Calculated properties

| compound | space group | theory | V/N [Å^3/atom] |
|---|---|---|---|
| Ta₄NbB₆ (tantalum niobium boride) | Cmmm, No. 65 | r2SCAN | 10.7 |